Computed values

r2SCAN on HSE06 geometries gives the F–Zn complex (F$_\text{O}$–Zn$_\text{Al}$) in alpha-aluminum oxide (charge -1, spin 1/2, about C1 symmetry, nucleus: Al with 5 O at 1.81 to 2.02 Å and 1 F at 2.10 Å, 2.84 Å from the atom with the most spin) (remark: this charge is never the stable one) a ²⁷Al quadrupolar coupling constant of -5.80 MHz and an atomic spin population (Voronoi partitioning) of 0.032 electrons.
r2SCAN on HSE06 geometries gives a Pt substitutional on Al in w-aluminum nitride (charge 0, spin 3/2, about C3v symmetry, nucleus: Al with 4 N at 1.88 to 1.89 Å, 3.14 Å from the atom with the most spin, mean of 3 alike) a ²⁷Al quadrupolar coupling constant of 2.35 MHz and an atomic spin population (Voronoi partitioning) of 0.008 electrons.